compound  space group  case  theory  result
NaCuAs (11-20)  P63/mmc  thickness t = 4.1 Å  DFT-PBE  density of states within about 0.2 eV of the Fermi level 0.916 states/eV per atom
PdAu2  -  (001) thin film, around 12 Å in thickness  revPBE  density of states within about 0.2 eV of the Fermi level 0.427 states/eV per atom
NaMnP  P4/nmm  (100) surface, 9.3 Å film  DFT-PBE  density of states within about 0.2 eV of the Fermi level 0.516 states/eV per atom; spin polarisation near the Fermi level -38.48 %; largest spin moment on one atom 2.550 μB
PtNi3Al4 (1 0 0)  Cmmm  thickness t = 14.6 Å  DFT-PBEsol  density of states within about 0.2 eV of the Fermi level 0.450 states/eV per atom